Formula	Symmetry	System	Method	Remark	E_form [eV]
Nb2Zr2CN	P4mm	neutral C-on-N antisite defect (C_N), relative to the pure elements, supercell of 24 atoms	r2SCAN meta-GGA	-	0.9
cadmium tin sulfide CdSnS2	P4/mmm	neutral interstitial Cd (Cd_i), relative to the pure elements, supercell of 32 atoms	GGA-PBEsol	doubtful: it includes the strain energy of another functional's geometry	2.3
sodium silver carbide NaAgC2	P4/mmm	neutral interstitial Ag (Ag_i), relative to the pure elements, supercell of 32 atoms	DFT-LDA	doubtful: it includes the strain energy of another functional's geometry	1.0
AlPS2Se2	P222	neutral S monovacancy (V_S), relative to the pure elements, supercell of 24 atoms	DFT-LDA	doubtful: it includes the strain energy of another functional's geometry	2.0
Ge5Si7	P2	neutral Ge monovacancy (V_Ge) (site 3 of 3), Ge-rich case, periodic cell with 48 atoms	HSE06 hybrid DFT	doubtful: it includes the strain energy of another functional's geometry	4.2
intermetallic TiMo5Pt2	P-4m2	neutral H interstitial defect (H_i), relative to the pure elements, supercell of 32 atoms	HSE06 hybrid DFT	doubtful: it includes the strain energy of another functional's geometry	-0.2
ZrCoPt2	I4/mmm	neutral Pt-on-Co antisite, 36-atom cell, from the pure elements	GGA-PBEsol	-	-0.9
titanium telluride TiTe	I4_1md	neutral Ti monovacancy (V_Ti), Te-rich case, periodic cell with 36 atoms	GGA-PBEsol	-	0.0
intermetallic Ca3Ni6Cu2Al	C2/m	neutral Ca monovacancy (V_Ca) (16-fold site), relative to the pure elements, supercell of 36 atoms	r2SCAN meta-GGA	-	2.1
barium gold gallium germanide Ba2AuGa3Ge4	P-4m2	neutral Ga monovacancy (V_Ga) (5-fold site), relative to the pure elements, supercell of 40 atoms	GGA-PBEsol	-	1.0
intermetallic HfZrMoRh	P4mm	neutral Mo-on-Rh antisite defect (Mo_Rh), relative to the pure elements, supercell of 32 atoms	HSE06 hybrid DFT	doubtful: it includes the strain energy of another functional's geometry	2.6
yttrium tungsten oxide YWO4	Cmmm	neutral W-on-Y antisite defect (W_Y), relative to the pure elements, supercell of 24 atoms	GGA-PBEsol	-	5.5
Zn8S3Se2Te3	Pm	neutral Te monovacancy (V_Te) (site 3 of 3), relative to the pure elements, supercell of 32 atoms	r2SCAN meta-GGA	doubtful: it includes the strain energy of another functional's geometry	2.9
BaTeSe	Imm2	neutral Se-on-Te antisite defect (Se_Te) (4-fold site), relative to the pure elements, supercell of 36 atoms	PET-OMAD-S (machine-learned potential)	-	0.0
gallium aluminum nitride GaAl7N8	Fmm2	neutral N monovacancy (V_N) (site 2 of 5), relative to the pure elements, supercell of 64 atoms	PET-OMat-S (machine-learned potential)	-	3.4
intermetallic MgCu6Zn6	P6/mmm	neutral Mg-on-Zn antisite defect (Mg_Zn) (15-fold site), relative to the pure elements, supercell of 39 atoms	PET-OMat-S (machine-learned potential)	-	-0.3
KGeH3	Pmn21	neutral K vacancy, 40-atom cell, from the pure elements	HSE06 hybrid DFT	doubtful: it includes the strain energy of another functional's geometry	3.2
In2Al4AsSb5	P1	neutral Al vacancy (site 4 of 4), 24-atom cell, from the pure elements	SCAN	doubtful: it includes the strain energy of another functional's geometry	2.5
intermetallic MgHfPt14	P4/mmm	neutral Pt monovacancy (V_Pt) (site 1 of 5), relative to the pure elements, supercell of 32 atoms	r2SCAN meta-GGA	-	0.7
intermetallic Hf5Pt3	P6_3/mcm	neutral Hf monovacancy (V_Hf) (8-fold site), Pt-rich case, periodic cell with 32 atoms	HSE06 hybrid DFT	doubtful: it includes the strain energy of another functional's geometry	-0.8
rhodium zinc germanide Rh2ZnGe	Fm-3m	neutral Ge monovacancy (V_Ge), relative to the pure elements, supercell of 32 atoms	r2SCAN+SOC	doubtful	0.7
magnesium cadmium mercury telluride MgCd2HgTe4	Pm	neutral interstitial Mg (Mg_i), relative to the pure elements, supercell of 32 atoms	r2SCAN meta-GGA	-	-0.5
WOI3	P42/mnm	neutral Cu interstitial, 40-atom cell, from the pure elements	DFT-LDA	doubtful: it includes the strain energy of another functional's geometry	1.0
magnesium gold fluoride MgAuF5	P-1	neutral F monovacancy (V_F) (site 2 of 3), relative to the pure elements, supercell of 28 atoms	GGA-PBEsol	-	3.1